Simulation summary

When the $\mathrm{Li_{Na}}$ defect in RbNa$_2$AuO$_2$ in No. 58 (1 in 16) is calculated with DD-RSH-CAM, the calculated largest energy gap near the Fermi level is 5.204 eV and the calculated energy gap between occupied and unoccupied states is 5.204 eV.

We ran PBEsol on the $\mathrm{P_{S}}$ defect (site 1 of 5) in Cs$_2$Ba$_3$Cu$_2$Sb$_2$S$_{10}$ in No. 2 (1 in 20) and found that its calculated largest energy gap near the Fermi level is 0.816 eV and its calculated energy gap between occupied and unoccupied states is 0.149 eV.

When the $\mathrm{V_{H}}^{0}$ defect (site 3 of 3) in LiH$_3$NI in No. 4 (24-atom cell) is calculated with rVV10, the calculated largest energy gap near the Fermi level is 2.626 eV and the calculated energy gap between occupied and unoccupied states is 0.838 eV.

When ordered ZnS$_{0.5}$Se$_{0.5}$ in No. 6 is calculated with PBE0, the calculated largest energy gap near the Fermi level is 3.350 eV and the calculated energy gap between occupied and unoccupied states is 3.350 eV.

When the $\mathrm{B_{Si}}$ defect in Mg$_2$SiO$_4$ in No. 164 (1 in 6) is calculated with HSE06, the calculated largest energy gap near the Fermi level is 5.047 eV, the calculated energy gap between occupied and unoccupied states is 1.549 eV, the total spin moment m$_s$ of the cell is 1 μ_B and the maximum local spin moment is 0.287 μ_B. Experiment gives undoped Mg2SiO4 (forsterite, Pnma) a band gap of 8.7 eV (300 K, normal-incidence specular reflectance).

When a neutral Sn-on-Pb antisite (site 1 of 2) in Pb3SnS4 in R-3m (32-atom cell) is calculated with HISS, the calculated largest energy gap near the Fermi level is 0.591 eV and the calculated energy gap between occupied and unoccupied states is 0.591 eV.

When the $\mathrm{V_{N}}^{0}$ defect in CuH$_3$NCl in No. 199 (48-atom cell) is calculated with sX-LDA, the calculated largest energy gap near the Fermi level is 1.541 eV, the calculated energy gap between occupied and unoccupied states is 1.111 eV, the total spin moment m$_s$ of the cell is 1 μ_B and the maximum local spin moment is 0.534 μ_B.

When a neutral Te vacancy (4-fold site) in SrScCuTe3 in P21/m (24-atom cell) is calculated with rSCAN, the calculated largest energy gap near the Fermi level is 0.639 eV and the calculated energy gap between occupied and unoccupied states is 0.639 eV.

We ran PBEsol on a neutral Li vacancy (site 2 of 2) in Cs2Li2ZrSe4 in C222 (36-atom cell) and found that its calculated largest energy gap near the Fermi level is 2.405 eV and its calculated energy gap between occupied and unoccupied states is 0.000 eV.

We ran N12-SX on the $\mathrm{K_{Cs}}$ defect in CsAgAu$_2$Se$_2$ in No. 12 (1 in 6) and found that its calculated largest energy gap near the Fermi level is 2.126 eV and its calculated energy gap between occupied and unoccupied states is 2.126 eV.

We ran HSE06 on Sn substituting for In (next to 2 As and 2 P) in In2Ga4P3As3 in P1 (1 in 4) and found that its calculated largest energy gap near the Fermi level is 0.975 eV and its calculated energy gap between occupied and unoccupied states is 0.000 eV.

When ordered Sr$_{0.25}$Ca$_{0.75}$HfO$_3$ in No. 6 is calculated with PBEsol, the calculated largest energy gap near the Fermi level is 4.355 eV and the calculated energy gap between occupied and unoccupied states is 4.355 eV.